{"formula": "bare Ru(0001)", "case": "reaction [C6H17N2Si]* + Hf(NEtMe)4 → NEtMe* + [C6H17N2Si]Hf(NEtMe)3* (Hf(NEtMe)4 = tetrakis(ethylmethylamido)hafnium) at a full inhibitor layer of bis(dimethylamino)dimethylsilane (bound by SiMe2(NMe2)2 → SiC6H17N2* + ½ H2; 1.9 per nm²), less one molecule per cell,, 1.57 nm² cell, gas at 10 Pa", "xc": "transition-state theory on optB88-vdW//r²SCAN+rVV10", "remark": "not checked against measurements; from a constrained structure, not a true saddle; the final products' energy is unknown; with estimated vibrations", "log10 of the net rate per site in s⁻¹ at 150 °C, for this reaction in the absence of competing ones": -22.5, "log10 of the net rate per site in s⁻¹ at 250 °C, for this reaction in the absence of competing ones": -18.6, "log10 of the net rate per site in s⁻¹ at 350 °C, for this reaction in the absence of competing ones": -16.7}
{"formula": "amorphous SiO2 with 4.1 OH per nm²", "case": "reaction O-H* + WF6 → O-WF5* + HF at a full inhibitor layer of bis(dimethylamino)dimethylsilane (bound by SiMe2(NMe2)2 + H* → SiC4H12N* + C2H7N; 2.1 per nm²), less one molecule per cell,, 1.45 nm² cell, gas at 10 Pa", "xc": "transition-state theory on r²SCAN+rVV10", "remark": "not checked against measurements; one patch of a glass that a learned potential made; the reference layer relaxed to a lower form; the slab has a lower form; with estimated vibrations", "log10 of the net rate per site in s⁻¹ at 250 °C, for this reaction in the absence of competing ones": -4.6, "log10 of the net rate per site in s⁻¹ at 400 °C, for this reaction in the absence of competing ones": -3.7, "log10 of the net rate per site in s⁻¹ at 550 °C, for this reaction in the absence of competing ones": -3.1}
{"formula": "clean W(110) surface", "case": "reaction HfCp(NMe2)3 → C11H22HfN3* + H* (by C-H scission; HfCp(NMe2)3 = (cyclopentadienyl)tris(dimethylamido)hafnium) at a full inhibitor layer of butanal (bound by butanal → C4H7O* + ½ H2; 4.0 per nm²), surface cell area 1.48 nm², p = 10 Pa", "xc": "transition-state theory on r²SCAN+rVV10", "remark": "not checked against measurements; a product has no bond to the surface, and might desorb; assumes that the H is carried off; with estimated vibrations", "log10 of the net rate per site in s⁻¹ at 150 °C, for this reaction in the absence of competing ones": -21.1, "log10 of the net rate per site in s⁻¹ at 250 °C, for this reaction in the absence of competing ones": -18.5, "log10 of the net rate per site in s⁻¹ at 350 °C, for this reaction in the absence of competing ones": -16.6}
{"formula": "a-Si3N4 slab terminated by NH2 (4.3 nm⁻²) and NH (4.3 nm⁻²)", "case": "reaction [C4H11N]* + MoO2Cl2 → [C4H11N]·MoO2Cl2 at a full inhibitor layer of butylamine (bound by BuNH2 → C4H11N*; 1.7 per nm²), less one molecule per cell,, surface cell area 1.16 nm², p = 10 Pa", "xc": "transition-state theory on rev-vdW-DF2//r²SCAN+rVV10", "remark": "not checked against measurements; its edge-sharing tetrahedra may be unusually reactive; one patch of a glass that a learned potential made; the reference layer relaxed to a lower form; the slab has a lower form; with estimated vibrations", "log10 of the net rate per site in s⁻¹ at 250 °C, for this reaction in the absence of competing ones": -5.7, "log10 of the net rate per site in s⁻¹ at 400 °C, for this reaction in the absence of competing ones": -4.3, "log10 of the net rate per site in s⁻¹ at 550 °C, for this reaction in the absence of competing ones": -3.5}
{"formula": "clean (100) surface of TiN", "case": "reaction [C2H3O2]* + WF6 → F* + [C2H3O2]WF5* at a full inhibitor layer of acetic acid (bound by AcOH → C2H3O2* + ½ H2; 5.6 per nm²), less one molecule per cell,, surface cell area 1.78 nm², p = 10 Pa", "xc": "transition-state theory on r²SCAN+rVV10", "remark": "not checked against measurements; from a constrained structure, not a true saddle; other bonds change too; the product can fall back, so it assumes a further step that takes 1 s; with estimated vibrations", "log10 of the net rate per site in s⁻¹ at 250 °C, for this reaction in the absence of competing ones": -15.5, "log10 of the net rate per site in s⁻¹ at 400 °C, for this reaction in the absence of competing ones": -12.1, "log10 of the net rate per site in s⁻¹ at 550 °C, for this reaction in the absence of competing ones": -9.9}
{"formula": "clean Mo(110) surface", "case": "reaction MoOCl4 → MoCl4* + O* at a full inhibitor layer of 3-hexyne (bound by hexyne → C6H9* + ½ H2; 3.3 per nm²), surface cell area 1.54 nm², p = 10 Pa", "xc": "transition-state theory on optB88-vdW//r²SCAN+rVV10", "remark": "not checked against measurements; from a constrained structure, not a true saddle; the adsorbed precursor is ionized, so this holds only at about one per cell; the product can fall back, so it assumes a further step that takes 1 s; with estimated vibrations", "log10 of the net rate per site in s⁻¹ at 250 °C, for this reaction in the absence of competing ones": -0.1, "log10 of the net rate per site in s⁻¹ at 400 °C, for this reaction in the absence of competing ones": -0.6, "log10 of the net rate per site in s⁻¹ at 550 °C, for this reaction in the absence of competing ones": -2.7}
{"formula": "OH-terminated amorphous HfO2 (6.7 OH nm⁻²)", "case": "reaction [C6H6N]* + Hf(MeCp)2Me2 → Me* + [C6H6N]Hf(MeCp)2Me (Hf(MeCp)2Me2 = dimethylbis(methylcyclopentadienyl)hafnium) at a full inhibitor layer of aniline (bound by aniline + OH* → C6H6N* + H2O; 4.2 per nm²), less one molecule per cell,, surface cell area 1.19 nm², p = 10 Pa", "xc": "transition-state theory on r²SCAN+rVV10", "remark": "not checked against measurements; from a constrained structure, not a true saddle; one patch of a glass that a learned potential made; with estimated vibrations", "log10 of the net rate per site in s⁻¹ at 150 °C, for this reaction in the absence of competing ones": -16.0, "log10 of the net rate per site in s⁻¹ at 250 °C, for this reaction in the absence of competing ones": -13.6, "log10 of the net rate per site in s⁻¹ at 350 °C, for this reaction in the absence of competing ones": -11.9}
{"formula": "OH-terminated amorphous Al2O3 (7.2 OH nm⁻²)", "case": "reaction C6H13S* + H* → HexSH at a full inhibitor layer of hexanethiol (bound by HexSH + OH* → C6H13S* + H2O; 4.5 per nm²), simulation cell cross-section 1.11 nm²", "xc": "transition-state theory on HSE06-D3(BJ)//r²SCAN+rVV10", "remark": "r2SCAN+rVV10 missed its lab check on layers' densities and losses; one patch of a glass that a learned potential made; the slab has a lower form", "log10 of the net rate per site in s⁻¹ at 150 °C, for this reaction in the absence of competing ones": 1.1, "log10 of the net rate per site in s⁻¹ at 250 °C, for this reaction in the absence of competing ones": 4.0, "log10 of the net rate per site in s⁻¹ at 350 °C, for this reaction in the absence of competing ones": 5.6, "log10 of the net rate per site in s⁻¹ at 450 °C, for this reaction in the absence of competing ones": 6.7}